DFT results

[AM05] Co3 Cu1 W2 (space group No. 166): near-Fermi-level density of states (DOS, window half-width ≈ 0.2 eV) = 1.350 states/eV per atom, spin polarisation of the electronic states near the Fermi level = -10.60 %, largest local magnetic moment (spin contribution) = 0.350 μ_B
[r2SCAN+rVV10] Ag2 Cd1 Pb1 Se2 Te2 (space group No. 42): near-Fermi-level density of states (DOS, window half-width ≈ 0.2 eV) = 0.241 states/eV per atom
[r²SCAN] Al1 Si1 Ta6 (space group No. 200): near-Fermi-level density of states (DOS, window half-width ≈ 0.2 eV) = 1.184 states/eV per atom
[WC] In5 Lu1 Ru1 (space group No. 123): near-Fermi-level density of states (DOS, window half-width ≈ 0.2 eV) = 0.399 states/eV per atom
[GGA-PBEsol] ordered In0.5Al0.5Sn (space group No. 123): near-Fermi-level density of states (DOS, window half-width ≈ 0.2 eV) = 0.450 states/eV per atom, mean magnitude of the group velocity on the Fermi surface = 11.52 10⁵ m/s, Drude plasma energy ħω_p averaged over directions = 9.760 eV, basal-plane Drude plasma energy ħω_p = 10.40 eV, intraband plasma frequency ω_p (E ∥ c) = 8.334 eV, ρ × λ (directional average) = 7.240 10⁻¹⁶ Ω m²
[GGA-PBEsol] TaP (tantalum monophosphide) (space group No. 160): near-Fermi-level density of states (DOS, window half-width ≈ 0.2 eV) = 0.474 states/eV per atom, mean magnitude of the group velocity on the Fermi surface = 3.841 10⁵ m/s, Drude plasma energy ħω_p averaged over directions = 4.040 eV, basal-plane Drude plasma energy ħω_p = 4.515 eV, intraband plasma frequency ω_p (E ∥ c) = 2.862 eV, ρ × λ (directional average) = 14.64 10⁻¹⁶ Ω m²
[GGA-PBEsol] Bi1 Cl2 Sr2 (space group No. 139): near-Fermi-level density of states (DOS, window half-width ≈ 0.2 eV) = 0.219 states/eV per atom
[r²SCAN] Au1 Ca1 Si3 (space group No. 107): near-Fermi-level density of states (DOS, window half-width ≈ 0.2 eV) = 0.239 states/eV per atom, Drude plasma energy ħω_p averaged over directions = 5.501 eV, basal-plane Drude plasma energy ħω_p = 6.402 eV, ρ × λ (directional average) = 16.02 10⁻¹⁶ Ω m², resistivity–mean free path product in the basal plane = 12.27 10⁻¹⁶ Ω m²
[r²SCAN] ordered W0.5Mo0.5O2 (space group No. 65), -2.25% uniaxial strain along [001], other dimensions held: near-Fermi-level density of states (DOS, window half-width ≈ 0.2 eV) = 0.257 states/eV per atom, Drude plasma energy ħω_p averaged over directions = 4.061 eV, ρ × λ (directional average) = 16.98 10⁻¹⁶ Ω m², σ (uniaxial, tension positive) = -11.96 GPa
[r²SCAN] In1 Pd3 (space group No. 221), +1.6% uniaxial strain along [110], other dimensions held: near-Fermi-level density of states (DOS, window half-width ≈ 0.2 eV) = 0.741 states/eV per atom, mean magnitude of the group velocity on the Fermi surface = 3.799 10⁵ m/s, E_strained − E_unstrained = 2.802 meV atom⁻¹, σ (uniaxial, tension positive) = 3.429 GPa
[HISS] Al2 S1 Se3 Sn2 (space group No. 42), -4.5% uniaxial strain along [010]: near-Fermi-level density of states (DOS, window half-width ≈ 0.2 eV) = 0.193 states/eV per atom, E_strained − E_unstrained = 5.822 meV atom⁻¹, σ (uniaxial, tension positive) = -1.908 GPa
[HSE12] In1 Ir1 Li2 (space group No. 216): near-Fermi-level density of states (DOS, window half-width ≈ 0.2 eV) = 0.252 states/eV per atom, mean magnitude of the group velocity on the Fermi surface = 10.00 10⁵ m/s